Computed values

| crystal | symmetry | system | method | remark | net μ$_{spin}$ per cell [Bohr magnetons] | maximum local spin moment [Bohr magnetons] |
|---|---|---|---|---|---|---|
| LiC | Immm | B substituting for C, 1 in 16 | GGA-PBE | - | 1 | 0.137 |
| willemite-II Si$_{3}$N$_{4}$ | - | C-on-N substitution, with 12.5% carbon | WC | doubtful: the cells may be in different spin or electronic states, so their differences needn't come from the stated change | 0.000 | 0.000 |
| ordered Sn$_{0.5}$Si$_{0.5}$O$_{2}$ | C222$_{1}$, #20 | Sb-on-Sn substitution, on 1 of 4 sublattice sites | SCAN | - | 1 | 0.220 |
| CsKMnH$_{6}$ | F-43m, #216 | Cr-on-Mn substitution, on 1 of 4 sublattice sites | LDA | - | 11 | 2.856 |